formula & symmetry & case & functional & remark & result \\
\hline
ordered Ta0.5Nb1.5O5 & P1, triclinic & V_{O}^{0} center (site 10 of 10), 28-atom cell, from the pure elements & DFT (PBEsol) & doubtful: it relaxed to a cell whose proportions differ from the given one's by over 8% & formation energy 5.4 eV \\
barium yttrium oxide (Ba3Y2O6) & I4/mmm, tetragonal & (1 0 1) face, 4.3 Å film & DFT (PBEsol) & - & specific surface energy 0.6 J m-2 \\